Relaxed structures from a DFT study of these cases:
- bis(ethylcyclopentadienyl)ruthenium adsorbed on a full inhibitor layer of (dimethylamino)dimethyl(octyl)silane (bound by SiMe2(nOct)(NMe2) → SiC12H28N* + ½ H2; 1.3 per nm²) on bare Cu(111)
- the reaction Ru(EtCp)2 → C14H17Ru* + H* (by C-H scission; Ru(EtCp)2 = bis(ethylcyclopentadienyl)ruthenium) at a full inhibitor layer of (dimethylamino)dimethyl(octyl)silane (bound by SiMe2(nOct)(NMe2) → SiC12H28N* + ½ H2; 1.3 per nm²) on bare Cu(111)
- the reaction Ru(EtCp)2 → Ru(EtCp)* + EtCp* (Ru(EtCp)2 = bis(ethylcyclopentadienyl)ruthenium) at a full inhibitor layer of (dimethylamino)dimethyl(octyl)silane (bound by SiMe2(nOct)(NMe2) → SiC12H28N* + ½ H2; 1.3 per nm²) on bare Cu(111)
- bis(ethylcyclopentadienyl)ruthenium adsorbed on a full inhibitor layer of (dimethylamino)dimethyl(octyl)silane (bound by SiMe2(nOct)(NMe2) → SiC12H28N* + ½ H2; 1.3 per nm²), less one molecule per cell, on bare Cu(111)
- the reaction Ru(EtCp)2 → C14H17Ru* + H* (by C-H scission; Ru(EtCp)2 = bis(ethylcyclopentadienyl)ruthenium) at a full inhibitor layer of (dimethylamino)dimethyl(octyl)silane (bound by SiMe2(nOct)(NMe2) → SiC12H28N* + ½ H2; 1.3 per nm²), less one molecule per cell, on bare Cu(111)

They can include metastable forms and reference structures, such as a clean host or a free molecule. Learned potentials proposed many of the starting structures, and made any amorphous part.

A slab (C26Cu108H46NRuSi), relaxed in r2SCAN+rVV10 with the first 54 atoms held:
183
Lattice="13.0813 0 0 -6.5407 11.3288 0 0 0 27.5" pbc="T T F"
Cu 2.907 0 6
Cu 7.267 0 6
Cu 11.628 0 6
Cu 0.727 1.259 6
Cu 5.087 1.259 6
Cu 9.448 1.259 6
Cu -1.454 2.518 6
Cu 2.907 2.518 6
Cu 7.267 2.518 6
Cu 0.727 3.776 6
Cu 5.087 3.776 6
Cu 9.448 3.776 6
Cu -1.454 5.035 6
Cu 2.907 5.035 6
Cu 7.267 5.035 6
Cu -3.634 6.294 6
Cu 0.727 6.294 6
Cu 5.087 6.294 6
Cu -1.454 7.553 6
Cu 2.907 7.553 6
Cu 7.267 7.553 6
Cu -3.634 8.811 6
Cu 0.727 8.811 6
Cu 5.087 8.811 6
Cu -5.814 10.07 6
Cu -1.453 10.07 6
Cu 2.907 10.07 6
Cu 1.454 0 8.055
Cu 5.814 0 8.055
Cu 10.174 0 8.055
Cu -0.727 1.259 8.055
Cu 3.634 1.259 8.055
Cu 7.994 1.259 8.055
Cu 1.454 2.518 8.055
Cu 5.814 2.518 8.055
Cu 10.174 2.518 8.055
Cu -0.727 3.776 8.055
Cu 3.634 3.776 8.055
Cu 7.994 3.776 8.055
Cu -2.907 5.035 8.055
Cu 1.454 5.035 8.055
Cu 5.814 5.035 8.055
Cu -0.727 6.294 8.055
Cu 3.634 6.294 8.055
Cu 7.994 6.294 8.055
Cu -2.907 7.553 8.055
Cu 1.454 7.553 8.055
Cu 5.814 7.553 8.055
Cu -5.087 8.811 8.055
Cu -0.727 8.811 8.055
Cu 3.634 8.811 8.055
Cu -2.907 10.07 8.055
Cu 1.454 10.07 8.055
Cu 5.814 10.07 8.055
Cu 2.177 1.24 10.094
Cu 6.529 1.244 10.096
Cu 10.887 1.246 10.082
Cu -0.007 2.503 10.094
Cu 4.354 2.501 10.089
Cu 8.712 2.5 10.086
Cu -2.181 3.783 10.119
Cu 2.169 3.76 10.086
Cu 6.535 3.759 10.089
Cu 4.36 5.028 10.094
Cu 8.711 5.025 10.081
Cu -2.175 6.27 10.117
Cu 2.182 6.302 10.148
Cu 6.522 6.287 10.106
Cu 0.002 7.534 10.105
Cu 4.351 7.54 10.108
Cu 8.72 7.548 10.075
Cu -2.18 8.793 10.102
Cu 2.194 8.775 10.135
Cu 6.523 8.799 10.104
Cu 4.352 10.05 10.1
Cu -4.365 10.059 10.093
Cu -0.005 10.056 10.088
Cu -2.186 11.315 10.097
Cu 2.167 11.31 10.09
Cu 6.533 11.316 10.088
Cu -0.014 5.025 10.153
Cu 0.731 1.219 12.122
Cu 5.079 1.234 12.142
Cu 9.429 1.25 12.126
Cu 2.913 2.473 12.133
Cu 7.247 2.494 12.13
Cu 11.61 2.482 12.096
Cu 0.741 3.713 12.134
Cu 5.083 3.738 12.129
Cu 9.399 3.753 12.105
Cu 2.905 4.968 12.089
Cu 7.245 5.011 12.123
Cu 9.399 6.286 12.094
Cu 7.281 7.542 12.106
Cu -1.461 7.553 12.131
Cu -3.639 8.8 12.132
Cu 0.737 8.822 12.117
Cu 5.091 8.825 12.145
Cu -1.457 10.056 12.137
Cu 2.888 10.095 12.124
Cu 7.27 10.057 12.134
Cu -3.636 11.303 12.142
Cu 0.709 11.319 12.135
Cu 5.082 11.322 12.122
Cu 0.74 6.297 12.168
Cu 5.079 6.257 12.153
Cu -1.504 5.014 12.254
Cu 2.962 7.544 12.335
C 4.252 7.567 13.989
H 4.988 6.747 14.142
H 4.9 8.477 14.063
C -0.789 6.242 14.316
H 1.438 6.472 14.314
H -1.178 7.258 14.341
H 11.252 2.211 14.375
H 3.178 5.039 14.532
C -1.589 5.071 14.455
H 0.543 1.471 14.638
H -2.66 5.085 14.593
C 0.57 5.879 14.605
H 9.026 1.568 14.729
H 8.788 3.943 14.718
H 2.984 10.512 14.653
C -0.747 3.987 14.83
H 6.693 5.176 14.807
H 8.775 6.551 14.769
H 0.631 11.249 14.827
H 6.754 2.563 14.884
C 0.575 4.469 14.902
H 1.299 8.669 14.893
H 1.444 3.83 14.965
C -1.209 2.617 15.193
C -0.099 1.631 15.513
C 3.584 4.972 15.543
H 4.674 4.994 15.463
C 2.442 10.36 15.603
C 7.857 0.057 15.676
C 8.44 1.461 15.655
C 7.461 2.623 15.725
C 8.215 3.945 15.658
C 7.353 5.195 15.687
C 8.162 6.485 15.674
H 7.522 7.37 15.673
Si 3.467 7.74 15.683
C 1.991 8.901 15.713
H 12.567 0.659 15.79
H 11.172 2.694 16.035
H 3.3 4.01 15.976
H 0.535 1.982 16.33
H 5.143 9.416 16.313
N 3.084 6.072 16.403
H 3.162 10.589 16.396
H 9.162 1.554 16.478
H 8.953 3.986 16.472
H 8.826 6.548 16.542
H 6.862 2.568 16.644
H 6.703 5.168 16.571
H 1.428 8.759 16.641
H 0.724 11.226 16.586
Ru 0.882 5.879 16.83
C 4.786 8.499 16.79
H 5.651 7.844 16.907
H -1.953 5.444 17.066
H -1.009 7.974 17.198
C -1.097 5.777 17.635
H 4.832 5.912 17.627
C 3.741 5.889 17.72
C -0.588 7.11 17.693
H -0.892 3.002 17.836
H 4.423 8.766 17.785
H 3.45 4.918 18.125
C -0.211 4.935 18.39
H 3.428 6.664 18.415
C 0.577 7.112 18.545
C -0.385 3.482 18.674
H 0.597 3.009 18.765
H 1.163 7.978 18.816
C 0.794 5.775 18.985
H 1.582 5.432 19.638
H 10.899 3.706 19.876
C -1.191 3.256 19.957
H 11.767 2.189 20.151
H -0.69 3.703 20.817

A slab (C26Cu108H46NRuSi), relaxed in r2SCAN+rVV10 with the first 54 atoms held:
183
Lattice="13.0813 0 0 -6.5407 11.3288 0 0 0 27.5" pbc="T T F"
Cu 2.907 0 6
Cu 7.267 0 6
Cu 11.628 0 6
Cu 0.727 1.259 6
Cu 5.087 1.259 6
Cu 9.448 1.259 6
Cu -1.454 2.518 6
Cu 2.907 2.518 6
Cu 7.267 2.518 6
Cu 0.727 3.776 6
Cu 5.087 3.776 6
Cu 9.448 3.776 6
Cu -1.454 5.035 6
Cu 2.907 5.035 6
Cu 7.267 5.035 6
Cu -3.634 6.294 6
Cu 0.727 6.294 6
Cu 5.087 6.294 6
Cu -1.454 7.553 6
Cu 2.907 7.553 6
Cu 7.267 7.553 6
Cu -3.634 8.811 6
Cu 0.727 8.811 6
Cu 5.087 8.811 6
Cu -5.814 10.07 6
Cu -1.453 10.07 6
Cu 2.907 10.07 6
Cu 1.454 0 8.055
Cu 5.814 0 8.055
Cu 10.174 0 8.055
Cu -0.727 1.259 8.055
Cu 3.634 1.259 8.055
Cu 7.994 1.259 8.055
Cu 1.454 2.518 8.055
Cu 5.814 2.518 8.055
Cu 10.174 2.518 8.055
Cu -0.727 3.776 8.055
Cu 3.634 3.776 8.055
Cu 7.994 3.776 8.055
Cu -2.907 5.035 8.055
Cu 1.454 5.035 8.055
Cu 5.814 5.035 8.055
Cu -0.727 6.294 8.055
Cu 3.634 6.294 8.055
Cu 7.994 6.294 8.055
Cu -2.907 7.553 8.055
Cu 1.454 7.553 8.055
Cu 5.814 7.553 8.055
Cu -5.087 8.811 8.055
Cu -0.727 8.811 8.055
Cu 3.634 8.811 8.055
Cu -2.907 10.07 8.055
Cu 1.454 10.07 8.055
Cu 5.814 10.07 8.055
Cu 2.178 1.236 10.08
Cu 6.535 1.233 10.112
Cu 10.898 1.24 10.083
Cu -0.009 2.501 10.074
Cu 4.367 2.525 10.103
Cu 8.706 2.496 10.082
Cu 2.18 3.792 10.117
Cu 6.526 3.769 10.087
Cu 10.883 3.756 10.087
Cu -0.017 5.024 10.08
Cu 4.331 5.028 10.148
Cu 8.699 5.036 10.124
Cu -2.197 6.271 10.063
Cu 2.185 6.266 10.121
Cu 6.53 6.28 10.102
Cu -0.027 7.544 10.093
Cu 4.372 7.512 10.129
Cu -4.348 7.567 10.131
Cu -2.191 8.806 10.123
Cu 2.169 8.795 10.077
Cu 6.541 8.796 10.085
Cu -4.342 10.033 10.141
Cu -0.017 10.064 10.133
Cu 4.352 10.053 10.078
Cu -2.181 11.317 10.088
Cu 2.145 11.308 10.117
Cu 6.537 11.305 10.083
Cu 2.907 0.016 12.102
Cu 0.698 1.244 12.094
Cu 9.466 1.24 12.094
Cu 2.881 2.511 12.073
Cu 7.278 2.492 12.094
Cu 11.61 2.484 12.128
Cu 0.679 3.742 12.092
Cu 9.431 3.745 12.125
Cu -1.467 4.977 12.108
Cu 0.69 6.27 12.09
Cu 9.426 6.257 12.149
Cu -1.468 7.474 12.118
Cu 2.897 7.551 12.106
Cu 7.274 7.581 12.111
Cu 0.724 8.77 12.11
Cu 5.089 8.796 12.111
Cu 2.911 10.034 12.096
Cu 7.258 10.055 12.119
Cu 5.08 11.299 12.119
Cu 5.08 1.3 12.153
Cu 5.086 3.768 12.152
Cu 7.271 5.031 12.161
Cu 5.096 6.258 12.245
Cu -1.458 10.042 12.17
Cu 2.831 5.027 12.337
Cu 0.69 11.299 12.279
Cu -3.6 8.836 12.548
H -2.892 7.343 13.103
H 8.3 0.392 13.839
C 5.607 5.061 13.92
H 5.526 3.96 14.088
C -2.801 9.919 14.087
H 2.428 0.44 14.16
H -0.833 7.806 14.239
Ru 5.448 0.022 14.338
H 6.609 5.302 14.313
H 3.692 7.95 14.433
H 1.698 3.145 14.541
H 0.025 0.8 14.568
H -1.14 2.965 14.571
N 2.755 4.975 14.586
H 4.984 10.052 14.58
C -3.315 11.172 14.598
C 7.593 0.201 14.682
H 3.454 2.969 14.695
H 0.669 5.271 14.688
H 1.622 6.76 14.73
H 6.223 7.987 14.87
H 6.952 2.341 14.999
C 2.594 3.57 15.008
H 9.487 2.879 15.069
C 1.586 5.727 15.079
Si 4.328 5.666 15.13
C -1.83 9.488 15.113
C -1.121 8.181 15.234
C 4.152 7.513 15.335
H 10.81 0.871 15.419
C 7.108 1.354 15.421
H 10.152 4.485 15.36
H -2.919 6.979 15.404
H 1.922 9.611 15.442
C -1.505 2.854 15.606
C 5.464 8.251 15.623
C 5.266 9.761 15.606
H -5.695 10.125 15.579
C -0.138 0.71 15.656
C 10.179 3.447 15.699
C 1.518 10.587 15.678
C 3.865 0.193 15.821
H -0.187 8.335 15.781
C -1.986 7.144 15.947
C 11.61 1.377 15.974
H -1.462 6.189 16.018
C 6.489 10.56 16.037
H 0.68 1.264 16.133
H 2.481 3.491 16.099
H -0.801 3.417 16.233
H 1.532 5.717 16.179
H 3.445 7.701 16.154
H 4.406 10.021 16.232
C -1.8 10.456 16.169
H 3.668 1.084 16.399
H 5.87 7.936 16.592
H 9.796 3.41 16.724
C 7.336 1.115 16.789
H 4.872 3.874 16.789
C 4.713 4.954 16.825
C 1.362 11.147 16.929
H 11.364 1.25 17.038
H -2.236 7.476 16.958
H -1.179 10.398 17.051
H 6.62 10.461 17.122
H 5.629 5.407 17.213
H 6.952 3.076 17.5
H 3.916 5.156 17.548
C 7.084 2.07 17.906
H 1.594 10.671 17.875
H 4.958 1.69 18.173
H 7.971 2.105 18.549
C 5.872 1.701 18.768
H 5.993 0.71 19.21
H 5.738 2.42 19.579

A slab (C26Cu108H46NRuSi), relaxed in r2SCAN+rVV10 with the first 54 atoms held:
183
Lattice="13.0813 0 0 -6.5407 11.3288 0 0 0 27.5" pbc="T T F"
Cu 2.907 0 6
Cu 7.267 0 6
Cu 11.628 0 6
Cu 0.727 1.259 6
Cu 5.087 1.259 6
Cu 9.448 1.259 6
Cu -1.454 2.518 6
Cu 2.907 2.518 6
Cu 7.267 2.518 6
Cu 0.727 3.776 6
Cu 5.087 3.776 6
Cu 9.448 3.776 6
Cu -1.454 5.035 6
Cu 2.907 5.035 6
Cu 7.267 5.035 6
Cu -3.634 6.294 6
Cu 0.727 6.294 6
Cu 5.087 6.294 6
Cu -1.454 7.553 6
Cu 2.907 7.553 6
Cu 7.267 7.553 6
Cu -3.634 8.811 6
Cu 0.727 8.811 6
Cu 5.087 8.811 6
Cu -5.814 10.07 6
Cu -1.453 10.07 6
Cu 2.907 10.07 6
Cu 1.454 0 8.055
Cu 5.814 0 8.055
Cu 10.174 0 8.055
Cu -0.727 1.259 8.055
Cu 3.634 1.259 8.055
Cu 7.994 1.259 8.055
Cu 1.454 2.518 8.055
Cu 5.814 2.518 8.055
Cu 10.174 2.518 8.055
Cu -0.727 3.776 8.055
Cu 3.634 3.776 8.055
Cu 7.994 3.776 8.055
Cu -2.907 5.035 8.055
Cu 1.454 5.035 8.055
Cu 5.814 5.035 8.055
Cu -0.727 6.294 8.055
Cu 3.634 6.294 8.055
Cu 7.994 6.294 8.055
Cu -2.907 7.553 8.055
Cu 1.454 7.553 8.055
Cu 5.814 7.553 8.055
Cu -5.087 8.811 8.055
Cu -0.727 8.811 8.055
Cu 3.634 8.811 8.055
Cu -2.907 10.07 8.055
Cu 1.454 10.07 8.055
Cu 5.814 10.07 8.055
Cu 2.172 1.246 10.069
Cu 6.524 1.234 10.111
Cu 10.897 1.245 10.084
Cu -0.011 2.509 10.078
Cu 4.373 2.507 10.129
Cu 8.711 2.501 10.079
Cu 2.184 3.79 10.121
Cu 6.528 3.769 10.086
Cu 10.889 3.761 10.086
Cu -0.012 5.026 10.081
Cu 4.335 5.02 10.142
Cu 8.697 5.035 10.122
Cu -2.203 6.279 10.092
Cu 2.193 6.26 10.127
Cu 6.538 6.287 10.108
Cu -0.001 7.549 10.078
Cu 4.373 7.509 10.125
Cu -4.346 7.559 10.104
Cu -2.197 8.803 10.137
Cu 2.176 8.796 10.081
Cu 6.543 8.788 10.092
Cu -4.353 10.03 10.122
Cu -0.028 10.054 10.127
Cu 4.35 10.056 10.077
Cu -2.175 11.314 10.104
Cu 2.144 11.311 10.113
Cu 6.531 11.312 10.081
Cu 2.871 0.024 12.053
Cu 9.459 1.237 12.091
Cu 0.692 1.258 12.101
Cu 2.881 2.506 12.08
Cu 7.284 2.484 12.077
Cu 11.606 2.496 12.133
Cu 0.676 3.751 12.1
Cu 9.441 3.755 12.124
Cu -1.474 4.999 12.12
Cu 0.71 6.269 12.095
Cu -1.42 7.48 12.081
Cu 2.902 7.548 12.108
Cu 7.305 7.587 12.143
Cu 0.746 8.788 12.124
Cu 5.09 8.794 12.097
Cu 2.91 10.048 12.108
Cu 7.231 10.081 12.103
Cu 5.069 11.31 12.122
Cu 5.09 1.26 12.245
Cu 5.092 3.75 12.151
Cu 7.268 5.011 12.162
Cu 5.106 6.259 12.228
Cu 9.446 6.277 12.172
Cu -1.466 10.012 12.215
Cu 0.679 11.287 12.221
Cu 2.851 5.015 12.346
Cu -3.59 8.805 12.446
H 8.66 7.449 13.167
H 8.097 1.069 13.94
C 5.675 5.096 13.9
C -2.625 9.79 13.988
H 2.625 0.345 14.062
H 5.603 3.997 14.077
H -0.696 7.696 14.137
H 6.674 5.349 14.295
H 3.676 7.951 14.385
H 4.927 10.1 14.518
C -3.171 11.028 14.528
Ru -0.941 11.202 14.502
H -0.063 0.944 14.577
H 1.872 3.051 14.59
N 2.845 4.927 14.602
H 3.637 2.951 14.713
H -1.342 3.14 14.74
H 0.751 5.129 14.732
C 7.553 0.682 14.805
H 1.638 6.659 14.753
H 6.208 8.061 14.823
C 2.758 3.518 15.036
H -2.836 6.743 15.046
H 1.839 9.96 15.021
H 9.3 2.947 15.099
C 1.651 5.628 15.108
Si 4.393 5.693 15.114
C -1.062 7.979 15.139
C -1.779 9.282 15.066
H 10.701 0.911 15.317
C 4.149 7.537 15.291
C 5.209 9.816 15.546
H -5.764 10.243 15.507
C 1.279 10.775 15.464
H 6.598 2.533 15.585
C 5.441 8.312 15.572
C -0.26 0.801 15.653
C 6.825 1.486 15.74
C 11.359 2.895 15.746
H -1.419 5.919 15.702
C -1.957 6.869 15.682
H 9.855 4.478 15.772
H -0.169 8.094 15.761
C -2.692 11.262 15.843
C 9.927 3.395 15.876
C 11.45 1.391 15.96
C 6.413 10.641 15.985
H 2.671 3.444 16.13
H 3.436 7.714 16.107
H 0.518 1.368 16.182
H 1.612 5.622 16.208
H 4.339 10.059 16.167
C -1.861 10.17 16.191
H 3.587 0.772 16.468
H -1.063 3.413 16.456
H 5.855 8.015 16.544
H -2.297 7.094 16.696
H 9.499 3.109 16.843
H 5.092 3.984 16.805
C 4.843 5.047 16.82
C 1.049 10.979 16.873
H 11.157 1.152 16.991
C 7.002 0.881 17.054
H -1.342 10.036 17.128
H 6.556 10.513 17.066
H 5.723 5.581 17.188
H 4.04 5.198 17.547
H 1.261 10.258 17.653
H 4.593 2.124 17.875
C 6.63 1.517 18.352
H 7.018 2.543 18.367
C 5.128 1.569 18.648
H 4.7 0.566 18.699
H 7.136 0.983 19.16
H 4.941 2.066 19.601

A slab (C12Cu108H28NSi), relaxed in r2SCAN+rVV10 with the first 54 atoms held:
150
Lattice="13.0813 0 0 -6.5407 11.3288 0 0 0 25" pbc="T T F"
Cu 2.907 0 6
Cu 7.267 0 6
Cu 11.628 0 6
Cu 0.727 1.259 6
Cu 5.087 1.259 6
Cu 9.448 1.259 6
Cu -1.454 2.518 6
Cu 2.907 2.518 6
Cu 7.267 2.518 6
Cu 0.727 3.776 6
Cu 5.087 3.776 6
Cu 9.448 3.776 6
Cu -1.454 5.035 6
Cu 2.907 5.035 6
Cu 7.267 5.035 6
Cu -3.634 6.294 6
Cu 0.727 6.294 6
Cu 5.087 6.294 6
Cu -1.454 7.553 6
Cu 2.907 7.553 6
Cu 7.267 7.553 6
Cu -3.634 8.811 6
Cu 0.727 8.811 6
Cu 5.087 8.811 6
Cu -5.814 10.07 6
Cu -1.453 10.07 6
Cu 2.907 10.07 6
Cu 1.454 0 8.056
Cu 5.814 0 8.056
Cu 10.174 0 8.056
Cu -0.727 1.259 8.056
Cu 3.634 1.259 8.056
Cu 7.994 1.259 8.056
Cu 1.454 2.518 8.056
Cu 5.814 2.518 8.056
Cu 10.174 2.518 8.056
Cu -0.727 3.776 8.056
Cu 3.634 3.776 8.056
Cu 7.994 3.776 8.056
Cu -2.907 5.035 8.056
Cu 1.454 5.035 8.056
Cu 5.814 5.035 8.056
Cu -0.727 6.294 8.056
Cu 3.634 6.294 8.056
Cu 7.994 6.294 8.056
Cu -2.907 7.553 8.056
Cu 1.454 7.553 8.056
Cu 5.814 7.553 8.056
Cu -5.087 8.811 8.056
Cu -0.727 8.811 8.056
Cu 3.634 8.811 8.056
Cu -2.907 10.07 8.056
Cu 1.454 10.07 8.056
Cu 5.814 10.07 8.056
Cu 2.172 1.244 10.086
Cu 6.533 1.245 10.091
Cu 10.893 1.245 10.096
Cu -0.006 2.499 10.087
Cu 4.366 2.521 10.115
Cu 8.718 2.506 10.09
Cu 2.185 3.784 10.136
Cu 6.534 3.77 10.096
Cu 10.894 3.764 10.094
Cu -0.012 5.023 10.088
Cu 4.332 5.022 10.148
Cu 8.698 5.023 10.12
Cu -2.187 6.283 10.091
Cu 2.182 6.259 10.134
Cu 6.526 6.277 10.102
Cu -0.006 7.544 10.088
Cu 4.368 7.509 10.127
Cu 8.717 7.538 10.094
Cu -2.187 8.799 10.099
Cu 2.173 8.796 10.086
Cu 6.534 8.797 10.087
Cu -4.365 10.055 10.097
Cu -0.009 10.061 10.097
Cu 4.347 10.055 10.086
Cu -2.19 11.315 10.092
Cu 2.171 11.317 10.096
Cu 6.531 11.311 10.095
Cu 0.712 1.236 12.125
Cu 5.082 1.228 12.13
Cu 9.443 1.234 12.138
Cu 2.894 2.477 12.105
Cu 7.285 2.468 12.106
Cu 11.604 2.493 12.132
Cu 0.676 3.745 12.101
Cu 9.438 3.754 12.137
Cu -1.477 5.018 12.132
Cu 0.676 6.29 12.108
Cu 9.447 6.284 12.135
Cu -1.471 7.542 12.135
Cu 2.892 7.556 12.105
Cu 7.28 7.569 12.113
Cu -3.637 8.8 12.146
Cu 0.714 8.796 12.128
Cu 5.085 8.799 12.101
Cu -1.462 10.054 12.138
Cu 2.891 10.057 12.127
Cu 7.263 10.058 12.13
Cu -3.643 11.305 12.135
Cu 0.718 11.303 12.142
Cu 5.073 11.307 12.126
Cu 5.094 3.74 12.155
Cu 7.28 5.03 12.17
Cu 5.103 6.252 12.232
Cu 2.835 5.027 12.35
C 5.657 5.094 13.903
H 5.577 3.995 14.085
H 6.656 5.336 14.301
H 3.759 8.008 14.369
H 5.115 10.114 14.506
H 0.228 0.832 14.557
H -0.798 3.093 14.623
H 1.766 3.178 14.565
N 2.808 5.02 14.57
H 3.519 3.018 14.713
H 0.722 5.316 14.7
H 1.674 6.806 14.733
H 6.29 8.024 14.841
C 2.659 3.619 15.02
H 9.849 3.272 15.105
Si 4.381 5.725 15.109
C 1.643 5.772 15.078
C 4.207 7.578 15.279
H 11.009 1.052 15.352
C 5.359 9.822 15.541
C 0.04 0.738 15.64
H -2.402 4.757 15.567
C 5.522 8.307 15.577
H -5.594 10.122 15.559
C -1.166 2.966 15.655
C 10.587 3.692 15.796
C 11.825 1.476 15.952
C 6.595 10.582 16.004
H 0.88 1.24 16.134
H 2.555 3.561 16.111
H 3.489 7.783 16.084
H 4.487 10.108 16.14
H 1.605 5.758 16.176
H -0.408 3.426 16.302
H 5.909 7.999 16.556
H 10.189 3.595 16.81
H 4.973 3.983 16.816
C 4.779 5.057 16.816
H 11.544 1.324 17.003
H 6.699 10.466 17.09
H 5.679 5.552 17.19
H 3.977 5.259 17.532

A slab (C26Cu108H46NRuSi), relaxed in r2SCAN+rVV10 with the first 54 atoms held:
183
Lattice="13.0813 0 0 -6.5407 11.3288 0 0 0 27.5" pbc="T T F"
Cu 2.907 0 6
Cu 7.267 0 6
Cu 11.628 0 6
Cu 0.727 1.259 6
Cu 5.087 1.259 6
Cu 9.448 1.259 6
Cu -1.454 2.518 6
Cu 2.907 2.518 6
Cu 7.267 2.518 6
Cu 0.727 3.776 6
Cu 5.087 3.776 6
Cu 9.448 3.776 6
Cu -1.454 5.035 6
Cu 2.907 5.035 6
Cu 7.267 5.035 6
Cu -3.634 6.294 6
Cu 0.727 6.294 6
Cu 5.087 6.294 6
Cu -1.454 7.553 6
Cu 2.907 7.553 6
Cu 7.267 7.553 6
Cu -3.634 8.811 6
Cu 0.727 8.811 6
Cu 5.087 8.811 6
Cu -5.814 10.07 6
Cu -1.453 10.07 6
Cu 2.907 10.07 6
Cu 1.454 0 8.055
Cu 5.814 0 8.055
Cu 10.174 0 8.055
Cu -0.727 1.259 8.055
Cu 3.634 1.259 8.055
Cu 7.994 1.259 8.055
Cu 1.454 2.518 8.055
Cu 5.814 2.518 8.055
Cu 10.174 2.518 8.055
Cu -0.727 3.776 8.055
Cu 3.634 3.776 8.055
Cu 7.994 3.776 8.055
Cu -2.907 5.035 8.055
Cu 1.454 5.035 8.055
Cu 5.814 5.035 8.055
Cu -0.727 6.294 8.055
Cu 3.634 6.294 8.055
Cu 7.994 6.294 8.055
Cu -2.907 7.553 8.055
Cu 1.454 7.553 8.055
Cu 5.814 7.553 8.055
Cu -5.087 8.811 8.055
Cu -0.727 8.811 8.055
Cu 3.634 8.811 8.055
Cu -2.907 10.07 8.055
Cu 1.454 10.07 8.055
Cu 5.814 10.07 8.055
Cu 2.171 1.247 10.086
Cu 6.536 1.246 10.087
Cu 10.893 1.245 10.097
Cu -0.007 2.499 10.086
Cu 4.365 2.527 10.114
Cu 8.72 2.506 10.089
Cu 2.184 3.787 10.136
Cu 6.533 3.771 10.099
Cu 10.892 3.764 10.092
Cu -0.013 5.024 10.086
Cu 8.696 5.022 10.121
Cu -2.189 6.283 10.091
Cu 2.184 6.26 10.134
Cu 6.525 6.277 10.107
Cu -0.007 7.545 10.087
Cu 4.369 7.508 10.13
Cu 8.714 7.537 10.094
Cu -2.19 8.798 10.096
Cu 2.177 8.796 10.084
Cu 6.534 8.796 10.088
Cu -4.369 10.056 10.092
Cu -0.009 10.062 10.094
Cu 4.349 10.054 10.087
Cu -2.191 11.317 10.088
Cu 2.175 11.318 10.094
Cu 6.53 11.311 10.095
Cu 4.332 5.025 10.151
Cu 0.711 1.234 12.126
Cu 5.081 1.234 12.107
Cu 9.444 1.234 12.146
Cu 2.89 2.478 12.104
Cu 7.29 2.471 12.103
Cu 11.604 2.494 12.13
Cu 0.673 3.746 12.098
Cu 9.438 3.755 12.141
Cu -1.478 5.019 12.126
Cu 0.677 6.29 12.105
Cu 9.441 6.283 12.134
Cu -1.472 7.543 12.13
Cu 2.892 7.556 12.107
Cu 7.277 7.567 12.119
Cu -3.643 8.802 12.137
Cu 0.718 8.797 12.119
Cu 5.086 8.797 12.104
Cu -1.463 10.054 12.125
Cu 2.894 10.058 12.13
Cu 7.262 10.057 12.133
Cu -3.647 11.304 12.125
Cu 0.723 11.301 12.133
Cu 5.073 11.306 12.126
Cu 5.094 3.746 12.162
Cu 7.279 5.028 12.179
Cu 5.102 6.249 12.245
Cu 2.833 5.024 12.357
C 5.629 5.075 13.929
H 5.546 3.977 14.109
H 5.823 0.949 14.338
H 6.631 5.317 14.323
H 3.749 8.007 14.355
H -1.506 8.053 14.411
H 1.77 3.145 14.539
H 5.095 10.107 14.53
H 0.224 0.8 14.559
H -0.805 3.026 14.551
N 2.783 5.004 14.568
H 3.524 3.01 14.736
H 0.694 5.273 14.684
H 1.624 6.778 14.714
H 6.27 8.008 14.862
H 0.858 9.195 14.882
H -3.096 11.105 14.88
C 2.647 3.599 15.014
H 9.83 3.214 15.125
C 1.606 5.746 15.064
Si 4.345 5.719 15.124
H -3.665 7.106 15.102
C 5.328 0.919 15.304
C 4.177 7.576 15.275
H 11.004 1.029 15.376
H -2.388 4.726 15.371
H -1.233 6.648 15.419
C -1.61 7.679 15.443
C 4.079 0.285 15.596
C 0.038 0.718 15.645
C -1.156 2.947 15.594
C 5.496 8.293 15.591
C 5.344 9.809 15.562
H -5.609 10.097 15.571
C 10.609 3.696 15.725
C -3.081 7.678 15.83
H 7.863 1.81 15.917
H -3.469 8.699 15.853
C 0.486 9.155 15.899
C 11.829 1.469 15.951
C 6.586 10.565 16.019
H 0.885 1.221 16.129
H 2.519 3.537 16.102
H 3.446 7.791 16.066
H -0.382 3.427 16.206
H 1.559 5.745 16.163
H 4.478 10.098 16.169
H 6.984 3.277 16.277
C -0.72 8.5 16.318
C 5.859 1.483 16.511
C 7.144 2.245 16.619
H 5.869 7.976 16.573
Ru -0.861 10.65 16.717
H 10.268 3.723 16.763
C 4.699 5.075 16.85
H -3.239 7.23 16.814
H 4.793 3.989 16.887
C 3.828 0.45 16.993
H 11.562 1.356 17.011
C 1.096 9.764 17.04
H 2.012 10.336 17.039
H 6.694 10.452 17.106
H 5.636 5.503 17.216
H 2.969 0.077 17.531
H 3.911 5.372 17.549
C 4.918 1.189 17.555
C -0.848 8.716 17.729
C 7.722 2.263 18.027
H 8.685 2.772 18.048
C 0.268 9.493 18.174
H 7.861 1.244 18.396
H -1.655 8.358 18.351
H 5.022 1.461 18.594
H 7.058 2.783 18.721
H 0.448 9.82 19.187
